crystal, system, method, remark, "energy change from the bare film (per H2O taken up, negative if favorable) [eV]"
"t-ZrO2 (112) slab in vacuum (P42/nmc, 8 cation layers)", "indexed on a 3.6 × 3.6 × 5.2 Å cell, with 3 H2O taken up on each face per 37 Å² cell", PBEsol on r²SCAN+rVV10 geometries, the same calculation in r2SCAN+rVV10 missed its lab check; the bare film is only metastable; it may have no barrier to the lower form; only metastable, -1.417